With HSE06@PBE, we obtain for defect chalcopyrite CdGa₂Se₄ a calculated band gap Eg of 2.10 eV. In experiments on it, the band gap is 2.43 eV (single crystal, photoelectric measurements).

Calculations on YSi₂TaO₈ (I4̄m2) (+2% [100] uniaxial strain, lateral dimensions fixed) with PBE yield a calculated Eg (direct) of 3.386 eV.

Calculations on Pd₂NiBi (Pmma) with PBE yield a total magnetic moment per atom of 0.00 μB/atom.

Calculations on InAlPAs (R3m) (-1% biaxial strain in the (0001) plane) with GFN1-xTB (tight binding) yield a volume per atom of 23.3 Å^3/atom.

With PBE, we obtain for W3TaS2Se6 (Pm) a density of states within about 0.4 eV of the Fermi energy of 0.236 states/eV per atom.

Calculations on ordered Ta₁.₅Nb₀.₅Se₅ (Pm) with PBEsol yield a density of states within about 0.4 eV of the Fermi energy of 0.471 states/eV per atom.

Calculations on CoZnTe₂ (P3̄m1) (uniaxial strain ∥ [112̄0]: +0.75%) with RPBE yield a volume per atom of 21.3 Å^3/atom.

Calculations on GeSi2 (Imm2) (+1.6% biaxial strain in the (001) plane) with LDA (remark: without LO-TO splitting) yield a maximum zone-center phonon frequency (no LO-TO splitting) of 479 1/cm.

Calculations on TaSbV2O10 (P4) with SevenNet-l3i5 (machine-learned potential) (remark: doubtful) yield a modulus of rigidity (Hill average) of 51.70 GPa, a VRH Young's modulus of 109.6 GPa, a Voigt-Reuss-Hill Poisson ratio ν_VRH of 0.060, a speed of sound (longitudinal, polycrystalline) of 4.731 km/s, an isotropic aggregate VS of 3.236 km/s and a θD from the mean sound velocity of 440.1 K.

With PBEsol, we obtain for NbMoN₂ (P3m1) a density of states within about 0.2 eV of the Fermi energy of 0.595 states/eV per atom and a Fermi-surface average of vF of 3.260 10⁵ m/s.

With AM05, we obtain for CuPt-ordered GaP₀.₅As₀.₅ (R3m) ((0001) biaxial strain, ε = +2%) (remark: without LO-TO splitting) a maximum zone-center phonon frequency (no LO-TO splitting) of 347 1/cm.

Calculations on Bi (P4/nmm) with PET-OMAD-S (machine-learned potential) yield an E − E(Pm3̄m) of 0.00 meV per atom.

With PBE, we obtain for AuCu₂Sn (Amm2) ((001) biaxial strain, ε = +0.5%) a density of states within about 0.2 eV of the Fermi energy of 0.289 states/eV per atom, a ΔE vs. the undeformed cell of -0.048 meV per atom and an average of the two in-plane principal stresses (tension taken as positive) of 0.211 GPa.

Calculations on SrMnSbF (P4/nmm) with PBEsol yield a largest atomic spin magnetic moment of 3.512 Bohr magnetons.

With HSE06@PBE, we obtain for LuTaO4 (P-4m2) a calculated band gap Eg of 4.50 eV.

With PET-OMAD-S (machine-learned potential), we obtain for rock-salt LiCl ((110) biaxial strain, ε = +1%) a lowest zone-center optical phonon frequency (negative if imaginary) of 176.8 1/cm.

With r²SCAN+rVV10, we obtain for TiPt2Se6 (P-3m1) a density of states within about 0.2 eV of the Fermi energy of 0.224 states/eV per atom.

Calculations on Mg₂ZnS₃ (P3̄m1) with PBE (remark: without LO-TO splitting) yield a maximum zone-center phonon frequency (no LO-TO splitting) of 370 1/cm.

Calculations on TaVIr₂ (P4/mmm) with r²SCAN (remark: doubtful: it includes the strain energy of another functional's geometry) yield a formation enthalpy of -0.58 eV atom⁻¹.

Calculations on NbAg (Cmmm) (on the lattice of MoAg) with WC yield a density of states within about 0.2 eV of the Fermi energy of 0.781 states/eV per atom and a Fermi-surface average of vF of 6.022 10⁵ m/s.

With PBE, we obtain for CdFeSTe (Pmmm) a calculated band gap Eg of 0.00 eV.

With revPBE, we obtain for BaCaNb₂O₆ (P4/mmm) ((001) biaxial strain, ε = -1.5%) (remark: doubtful) a density of states within about 0.2 eV of the Fermi energy of 0.258 states/eV per atom.

With LDA, we obtain for CuAl₅ (P3̄m1) (same cell size and shape as TiAl₅) a calculated band gap Eg of 0.00 eV.

With WC, we obtain for CaAl₂HfO₆ (I4̄2m) (remark: doubtful: it includes the strain energy of another functional's geometry) a formation enthalpy of -3.21 eV atom⁻¹.

Calculations on rhombohedral graphite (C) ((0001) in-plane biaxial strain of +2%, no out-of-plane cell relaxation) with GFN1-xTB (tight binding) (remark: without LO-TO splitting) yield a maximum zone-center phonon frequency (no LO-TO splitting) of 1376 1/cm. Measurements on unstrained C (diamond, Fd-3m) find a highest zone-centre phonon of 1332 cm⁻¹ (single crystal, Raman).

With PBE+D3(BJ), we obtain for A-type La₂O₃ ((0001) biaxial strain, ε = +1%) a calculated band gap Eg of 3.72 eV. As measured, unstrained La2O3 (P-3m1) has a band gap of 5.5 eV.

With MACE-MPA-0 (machine-learned potential), we obtain for SrGeCO (P3m1) (same cell size and shape as SrSnCO) a lowest zone-center optical phonon frequency (negative if imaginary) of 87.52 1/cm.

With rev-vdW-DF2, we obtain for GeSn₂C₂ (Imm2) a density of states within about 0.2 eV of the Fermi energy of 0.358 states/eV per atom.

With r²SCAN+D3(BJ), we obtain for ordered GaTe₀.₅Se₀.₅ (P3m1) (pressurized to 4 GPa) an a of 3.833 Å, a unit-cell parameter c of 31.09 Å, a ρ_calc of 5.810 g/cc, an average nearest-neighbor distance of 2.455 Å, a shortest Se nearest-neighbour distance of 2.464 Å and a longest Se bond length in the first coordination shell of 2.468 Å.

Calculations on Ba₂ZrTiO₆ (P4/mmm) ((001) biaxial strain, ε = -1%) with PW91 (remark: doubtful) yield a harmonic average of the effective mass of holes over crystal directions of 2.083 m_e.

Calculations on ordered Ta₀.₅Nb₀.₅N (Imm2) with SevenNet-l3i5+D3(BJ) (machine-learned potential) yield a formation enthalpy of -1.11 eV atom⁻¹.

Calculations on MnPtAgGe (F4̄3m) (same cell size and shape as MnCoAgGe) with AM05 yield a density of states within about 0.2 eV of the Fermi energy of 0.378 states/eV per atom, a Fermi-surface average of vF of 5.226 10⁵ m/s, a spin polarization near the Fermi level of 16.66 % and a largest atomic spin magnetic moment of 3.501 Bohr magnetons.